Calculated properties

At the DFT (r2SCAN) level, Zr6MoIn5 (P2/m) shows an unscreened plasma energy of the conduction electrons of 2.53 eV, a minimum unscreened plasma energy over polarizations of 2.43 eV, a lowest plasmon energy of 14.53 eV, a solar absorptance α_s (opaque) of 44 %, a visible light transmittance of a 10 nm film of 20 % and a bandwidth of hyperbolic dispersion of 0.00 eV.
According to DFT (r2SCAN), TiFeIr4Zn2 (P4/mmm) has an unscreened plasma energy of the conduction electrons of 3.63 eV, a lowest plasmon energy of 20.54 eV, a solar absorptance α_s (opaque) of 45 %, a visible light transmittance of a 10 nm film of 13 %, a bandwidth of hyperbolic dispersion of 0.00 eV and an avg. Im ε_inter for λ from 800 to 2500 nm of 20.
According to DFT (r2SCAN), PdPtAg4 (Pmmm) has an unscreened plasma energy of the conduction electrons of 6.39 eV, a minimum unscreened plasma energy over polarizations of 5.62 eV, a localized surface plasmon resonance quality factor −ε_1/ε_2 at 633 nm of 0.47, a solar absorptance α_s (opaque) of 33 %, a visible light transmittance of a 10 nm film of 31 % and a bandwidth of hyperbolic dispersion of 0.00 eV.
According to DFT (r2SCAN), SrZnP (Pnma) has an unscreened plasma energy of the conduction electrons of 2.28 eV, a minimum unscreened plasma energy over polarizations of 1.26 eV, a lowest plasmon energy of 13.00 eV, a solar absorptance α_s (opaque) of 68 %, a visible light transmittance of a 10 nm film of 58 % and a bandwidth of hyperbolic dispersion of 0.00 eV.
At the DFT (r2SCAN) level, YAu (Cmcm) shows an unscreened plasma energy of the conduction electrons of 3.82 eV, a minimum unscreened plasma energy over polarizations of 3.48 eV, a lowest plasmon energy of 12.59 eV, a localized surface plasmon resonance quality factor −ε_1/ε_2 at 633 nm of 0.71, a solar absorptance α_s (opaque) of 37 % and a visible light transmittance of a 10 nm film of 37 %.
According to DFT (r2SCAN), Sr5Ag4Zn (P4/mmm) has an unscreened plasma energy of the conduction electrons of 4.81 eV, a minimum unscreened plasma energy over polarizations of 4.55 eV, a lowest plasmon energy of 7.17 eV, a localized surface plasmon resonance quality factor −ε_1/ε_2 at 633 nm of 0.15, a solar absorptance α_s (opaque) of 37 % and a visible light transmittance of a 10 nm film of 44 %.
According to DFT (r2SCAN), Ca2Ir2Ge (C2/c) has an unscreened plasma energy of the conduction electrons of 2.12 eV, a minimum unscreened plasma energy over polarizations of 1.17 eV, a lowest plasmon energy of 13.44 eV, a solar absorptance α_s (opaque) of 54 %, a visible light transmittance of a 10 nm film of 30 % and a bandwidth of hyperbolic dispersion of 0.00 eV.
According to DFT (r2SCAN), Sr2Pd3PtZn4 (P-4m2) has an unscreened plasma energy of the conduction electrons of 3.56 eV, a minimum unscreened plasma energy over polarizations of 2.16 eV, a lowest plasmon energy of 10.52 eV, a localized surface plasmon resonance quality factor −ε_1/ε_2 at 633 nm of 0.87, a solar absorptance α_s (opaque) of 33 % and a visible light transmittance of a 10 nm film of 35 %.
According to DFT (r2SCAN), FeNi3Al4 (P4/mmm) has an unscreened plasma energy of the conduction electrons of 4.61 eV, a lowest plasmon energy of 18.48 eV, a localized surface plasmon resonance quality factor −ε_1/ε_2 at 633 nm of 0.27, a solar absorptance α_s (opaque) of 40 %, a visible light transmittance of a 10 nm film of 38 % and an avg. Im ε_inter for λ from 800 to 2500 nm of 32.
At the DFT (r2SCAN) level, WCo7 (P-6m2) shows an unscreened plasma energy of the conduction electrons of 3.79 eV, a minimum unscreened plasma energy over polarizations of 3.20 eV, a lowest plasmon energy of 15.49 eV, a solar absorptance α_s (opaque) of 35 %, a visible light transmittance of a 10 nm film of 10 % and a bandwidth of hyperbolic dispersion of 0.00 eV.
At the DFT (r2SCAN) level, Sc3Ru3AlGe2 (P-62m) shows an unscreened plasma energy of the conduction electrons of 3.02 eV, a minimum unscreened plasma energy over polarizations of 1.16 eV, a lowest plasmon energy of 19.20 eV, a solar absorptance α_s (opaque) of 47 %, a visible light transmittance of a 10 nm film of 24 % and a bandwidth of hyperbolic dispersion of 0.28 eV.
According to DFT (r2SCAN), NiIrZnSn (F-43m) has an unscreened plasma energy of the conduction electrons of 6.43 eV, a lowest plasmon energy of 18.35 eV, a localized surface plasmon resonance quality factor −ε_1/ε_2 at 633 nm of 0.16, a solar absorptance α_s (opaque) of 40 %, a visible light transmittance of a 10 nm film of 35 % and an avg. Im ε_inter for λ from 800 to 2500 nm of 14.
At the DFT (r2SCAN) level, SrCuSn2 (Cmcm) shows an unscreened plasma energy of the conduction electrons of 4.71 eV, a minimum unscreened plasma energy over polarizations of 2.45 eV, a lowest plasmon energy of 12.06 eV, a solar absorptance α_s (opaque) of 45 %, a visible light transmittance of a 10 nm film of 29 % and a bandwidth of hyperbolic dispersion of 0.00 eV.
According to r2SCAN+rVV10, Tl2Po5 (C2/m) has an unscreened plasma energy of the conduction electrons of 3.79 eV, a minimum unscreened plasma energy over polarizations of 2.45 eV, a lowest plasmon energy of 12.68 eV, a localized surface plasmon resonance quality factor −ε_1/ε_2 at 633 nm of 0.03, a solar absorptance α_s (opaque) of 42 % and a visible light transmittance of a 10 nm film of 22 %.
At the DFT (r2SCAN) level, Mg2Pd3Ag3 (Pmmm) shows an unscreened plasma energy of the conduction electrons of 5.65 eV, a minimum unscreened plasma energy over polarizations of 5.45 eV, a localized surface plasmon resonance quality factor −ε_1/ε_2 at 633 nm of 0.59, a solar absorptance α_s (opaque) of 32 %, a visible light transmittance of a 10 nm film of 30 % and a bandwidth of hyperbolic dispersion of 0.00 eV.
At the DFT (r2SCAN) level, Mg14NiZn (P-6m2) shows an unscreened plasma energy of the conduction electrons of 5.33 eV, a lowest plasmon energy of 11.32 eV, a localized surface plasmon resonance quality factor −ε_1/ε_2 at 633 nm of 1.7, a solar absorptance α_s (opaque) of 17 %, a visible light transmittance of a 10 nm film of 17 % and a bandwidth of hyperbolic dispersion of 0.00 eV.